Simulation summary

We ran r2SCAN meta-GGA on Zr$_{4}$Ni$_{4}$Sn$_{3}$Sb [P$\bar{4}$3m] and found that its logarithmic mean energy of the phonons that couple in r2SCAN is 21.1 meV and its product of λ and the phonons' mean square energy is 73 meV². We ran r2SCAN meta-GGA on Au3In [Pmmn] and found that its logarithmic mean energy of the phonons that couple in r2SCAN is 5.6 meV, its London penetration depth without defects in r2SCAN is 30 nm, its coherence length without defects in r2SCAN is 1141 nm, its spread of the superconducting gap over the Fermi surface in r2SCAN is 30 % and its product of λ and the phonons' mean square energy in r2SCAN is 35 meV².